Computed values

According to RPBE, an individual Ru atom on the (100) surface of W (remark: the same calculation in r2SCAN+rVV10 missed its lab check on barriers) has a ΔE_hop, easy direction of 1.291 eV, a hopping diffusion barrier along the second easiest direction of 1.411 eV and an adatom–surface atom exchange barrier, Eex of 1.726 eV. At the GGA-PBEsol level, Mo/Ru(0001) (single adatom, 1.5% biaxial compression) (remark: not checked against measurements) shows a ΔE_hop, easy direction of 0.583 eV.